Calculated properties

CsKTa2O6 [Fm-3m]; BLYP (remark: doubtful: it includes the strain energy of another functional's geometry); mixing energy relative to KTaO₃ and CsTaO₃ in the Pm-3m structure: 14.70 meV atom⁻¹